Calculated properties

cuprite (red copper oxide) | AMSET without the carriers' screening of phonons (r2SCAN's bands fitted to HSE06's, with spin-orbit coupling) | μn from AMSET at 600 K and 10¹⁹ electrons/cm³ 33 cm²/(V s)
orthorhombic stannous selenide [Pnma] | AMSET without the carriers' screening of phonons (r2SCAN's bands fitted to HSE06's, with spin-orbit coupling) | μn from AMSET at 600 K and 10¹⁹ electrons/cm³ 121 cm²/(V s)